Simulation summary

HSE06 hybrid DFT predicts that rhombohedral CaAl2As2 in R-3m, No. 166 ([1-100], [11-20] shear strain component = +5.4%) has an average nearest-neighbor distance of 2.578 Å, a shortest bond length from Ca to its first coordination sphere of 2.955 Å and a longest Ca–neighbour distance in the first coordination sphere of 3.059 Å. HSE06 hybrid DFT predicts that CoRh4Ni2Cu in P4mm (remark: doubtful) has a cell volume per atom of 12.9 Å^3/atom.